We ran r2SCAN on TiNb2C3 (space group C2/m) and found that its formation energy is -0.78 eV per atom.
When Cd2TeI2 (space group R-3m, #166) is calculated with a fit to the RPA's screening (on r2SCAN's bands), the range-separation parameter μ is 1.17 Å⁻¹.
When the (001) surface of RhIrSe3 (space group P21/c) is calculated with r2SCAN+rVV10, the ionisation energy is 4.98 eV.
In the lab, YPt2B2C (I4/mmm) shows a superconducting temperature of 10 K (LuNi2B2C type). We ran anisotropic Eliashberg theory in PBEsol on yttrium platinum borocarbide (space group I4/mmm, #139) and found that its T_c (aniso. Eliashberg) is 16.9 K.
When In2CuKO4 (space group P-3m1, #164) (temperature: 300, grain: 50) is calculated with HSE06, the lattice thermal conductivity along the most conductive direction at 300 K from the Boltzmann transport equation with HSE06 is 11.03 W/m-K, the isotopically pure mean κ_L at 300 K (HSE06, BTE) is 9.58 W/m-K, the 4ph share of the total scattering rate of heat-carrying phonons at 300 K (HSE06 phonon BTE) is 5.7 %, the phonon mean-free-path at a normalised accumulated thermal conductivity of 0.5 at 300 K (Peierls–Boltzmann equation, HSE06) is 32.7 nm, the phonon thermal conductivity along a at 300 K from the BTE with HSE06 force constants is 11.03 W/m-K and the κ_ph,b (300 K, HSE06 BTE) is 11.03 W/m-K.
When SnGaCo4MnCr (space group P4/mmm, #123) is calculated with r2SCAN, the bulk modulus is 188 GPa.
When W3Ta2OsGa2Mg2Sr4Ba6O30 (space group Immm, #71) is calculated with r2SCAN+U, of the electrons alone, at long wavelengths, the refraction index is 2.519 and the birefringence is 0.748.
We ran r2SCAN on Pd6Au2O9 (space group P-1) and found that its formation energy is -0.44 eV per atom.
We ran HSE06 on zinc-blende CdTe (space group F-43m) and found that its magnetic moment per atom is 0.00 μB/atom.
When indium tantalate (space group I4_1md, #109) is calculated with DD-r2SCANH with spin-orbit coupling, the DD-r²SCANH direct–fundamental gap difference E_g,dir − E_g is 0.00 eV.
When potassium pentaselenide (space group P2_12_12_1, #19) is calculated with r2SCAN+rVV10, the calculated E_g is 1.04 eV.
We ran r2SCAN on Al2Cr3Ge4 (space group I4/mmm, #139) and found that its cell volume per atom is 16.6 Å3/atom.